First-principles data

amorphous InGaZnO4 quenched at 270 K/ps, O atom (neighbours Zn at 1.85 Å (which has 3 O), In at 2.03 Å (4 O), In at 2.22 Å (6 O); 3.19 Å from the defect) at an O vacancy (charge +2; the missing O was bonded to 2 In and 1 Zn; nearest metals Zn at 2.0 Å, In at 2.0 Å, In at 2.6 Å, Ga at 3.1 Å and Ga at 3.2 Å)
functional: LAK on r2SCAN geometries
remark: such values missed their lab check; a learned potential made the glass
oxygen-17 quadrupolar coupling C_Q: 5.41 MHz
electric field gradient asymmetry parameter: 0.46

α-quartz SiO2(0001) with 9.7 geminal silanols per nm², ordered monolayer of the aminosilane C14H16F17NSi (O-H* + R-SiMe2(NMe2) → O-SiMe2R* + HNMe2, R = 1H,1H,2H,2H-perfluorodecyl)
functional: BEEF-vdW on rev-vdW-DF2 geometries
remark: not checked against measurements; a small difference, which magnifies errors
grafting energy per additional molecule between grafting densities of 1.95 and 2.44 nm⁻² (negative = favourable): -0.8 eV
grafting energy per additional molecule between grafting densities of 2.44 and 3.25 nm⁻² (negative = favourable): 4.1 eV